{"compound": "Si(100)-(2×1), with one OH and one H on each dimer, and every OH on the same side of the row", "system": "band of the antisymmetric C-H stretch of CH2 bonded to C and N (the lower in wavenumber of 2 such; one mode per cell) at the reacting site after the step O-H* + Hf(NEtMe)4 → O-Hf(NEtMe)3* + HNEtMe, 1.2 nm² cell", "method": "r2SCAN+rVV10", "remark": "the product may have lower forms", "vibrational frequency in the harmonic approximation [cm⁻¹]": 2936, "anharmonic vibrational frequency in the Morse approximation [cm⁻¹]": 2796, "harmonic frequency with H replaced by D [cm⁻¹]": 2177}